Compound	Symmetry	Theory	Computed band gap [eV]
rhombohedral Zr4AlN5 (zirconium aluminum nitride)	R-3m	HSE06	0.00